Calculated properties

At the HSE06 level, cubic RhSbTh [F4̄3m, #216] shows a calculated band-gap energy of 1.18 eV. At the HSE06 level, cubic BaRbSb [F4̄3m, #216] shows a calculated band-gap energy of 2.18 eV.